Computed values

## hexagonal V<sub>5</sub>Ge<sub>3</sub>B(10-10) surface (space group No. 193)
r2SCAN results
vacuum work function: 4.72 eV

## orthorhombic Sc<sub>4</sub>As<sub>3</sub>S(201) surface (space group No. 65)
r2SCAN results
vacuum work function: 3.67 eV

## tetragonal Sr<sub>4</sub>InO<sub>5</sub>(130) surface (space group No. 79)
r2SCAN results
vacuum work function: 2.13 eV

## rhombohedral silicon monotelluride(0001) surface (space group No. 166)
r²SCAN+rVV10 results
vacuum work function: 3.88 eV

## tetragonal MgHfBi(001) surface (space group No. 139)
r2SCAN results
vacuum work function: 3.42 eV

## HfPtSi (space group Pnma), (112) surface
r2SCAN results
vacuum work function: 4.45 eV

## IrIn6 (space group P4/mmm), (101) surface
r2SCAN results
vacuum work function: 4.06 eV

## LaSnH (space group Cmcm), (001) surface
r2SCAN results
vacuum work function: 3.41 eV

## orthorhombic Nd<sub>2</sub>CuGe<sub>3</sub>(113) surface (space group No. 69)
r2SCAN results
vacuum work function: 3.93 eV

## orthorhombic scandium monocarbide(111) surface (space group No. 62)
r2SCAN results
vacuum work function: 2.99 eV

## monoclinic ZrTa<sub>3</sub>C<sub>4</sub>(31-1) surface (space group No. 12)
r2SCAN results
vacuum work function: 3.34 eV

## Hf3CuO (space group Cmcm), (001) surface
r2SCAN results
vacuum work function: 3.20 eV

## Ti2ZnAl3 (space group Cmmm), (151) surface
r2SCAN results
vacuum work function: 4.25 eV

## super-Cmcm indium(III) antimonide(021) surface
r²SCAN+rVV10 results
vacuum work function: 4.43 eV
observed: InSb (zinc blende, F-43m): work function 4.77 eV

## cubic ordered V<sub>3</sub>Ge<sub>0.5</sub>Si<sub>0.5</sub>(221) surface (space group No. 200)
r2SCAN results
vacuum work function: 4.07 eV

## MgNiIn (space group Fddd), (111) surface, no spin
r2SCAN results
vacuum work function: 4.15 eV

## orthorhombic SrPtIn(101) surface (space group No. 62)
r2SCAN results
vacuum work function: 2.64 eV

## Sc2NbB6 (space group P6/mmm), (10-10) surface
r2SCAN results
vacuum work function: 3.81 eV

## tetragonal LiY<sub>2</sub>Si<sub>2</sub>(310) surface (space group No. 127)
r2SCAN results
vacuum work function: 3.51 eV

## tetragonal Nb<sub>3</sub>Ga<sub>2</sub>(210) surface (space group No. 127)
r2SCAN results
vacuum work function: 4.22 eV

## triclinic Pd<sub>13</sub>Sn<sub>2</sub>(02-3) surface (space group No. 2)
RPBE results
vacuum work function: 4.80 eV

## tetragonal Hf<sub>2</sub>Sn(112) surface (space group No. 140)
r2SCAN results
vacuum work function: 3.85 eV

## CaCu2Ge2 (space group I4/mmm), (103) surface
r2SCAN results
vacuum work function: 3.97 eV

## orthorhombic Ti<sub>3</sub>H<sub>2</sub>(013) surface (space group No. 71)
r2SCAN results
vacuum work function: 4.40 eV